DFT results

VO2(R) (+0.8% biaxial strain in the (100) plane) was studied in PBEsol, where its density of states within about 0.2 eV of the Fermi level equals 0.508 states/eV per atom, its spin polarisation near the Fermi level equals 88.43 %, its largest spin moment on one atom equals 1.027 μB, its energy relative to the unstrained cell equals 1.042 meV/atom and its mean in-plane stress, positive in tension equals 2.440 GPa.